Q: What does DFT (PBE) give for Hf2ZrVO8 (Pmm2)?
A: The crystallographic density D_x is 7.966 g/cc, the mean nearest-neighbour (NN) spacing is 2.029 angstrom, the a-axis length is 3.543 angstrom, the length of lattice vector b is 3.547 angstrom, the length of lattice vector c is 10.40 angstrom and the average nearest-neighbor distance at the 4-coordinate V site is 1.986 angstrom.